Simulation summary

Formula	Symmetry	Case	Functional	Computed bandgap [eV]	measured
orthorhombic AlInN2	Pca2_1, no. 29	keeping the GaAlN2 lattice	GGA-PBEsol	2.22	Al0.5In0.5N (alloy, wurtzite, P63mc): optical gap = 2.56 eV (film, sputtered on sapphire, degenerate n-type 10^20-10^21 cm-3, Burstein-Moss shifted)